Simulation summary

Within HSE06-D3(BJ)//r²SCAN+rVV10, the etch step (*NH)2(*O)Si(OH) + H2O(g) + H2O(g) → (*NH)(*O)Si(OH)2 + *NH2 + H2O(g) (H2O breaking the Si-N back bond, with a second H2O as the proton's relay) on amorphous Si2N2O surface with 1.7 NH2/nm², 3.4 OH/nm² and 3.4 NH/nm² (cleavage of the 1.73 Å bond of the Si initially coordinated by O at 1.62 and 1.66 Å and N at 1.70 and 1.73 Å, cell area 1.18 nm²) (remark: its edge-sharing tetrahedra may be unusually reactive; one patch of a glass that a learned potential made; one site of one small amorphous model; the surface is metastable, as it has a lower form) is found to have a computed HOMO–LUMO gap of the thin slab after the step (including surface states, any gaseous product removed) of 5.28 eV, a highest occupied energy level of the slab relative to vacuum after the reaction step and removal of any gaseous product of -6.35 eV and a slab LUMO energy vs. vacuum after reaction, with any gas-phase product removed of -1.07 eV.